Simulation summary

Q: What does LDA give for LaMnSiN (P4/nmm) (spins ferromagnetic) (remark: doubtful: it includes the strain energy of another functional's geometry)?
A: The heat of formation is -1.08 eV/atom.

Task: estimate the MACE-MPA-0 (machine-learned potential) result for Sc2Ge2O7 (Fd-3m).
Answer: heat of formation -2.68 eV/atom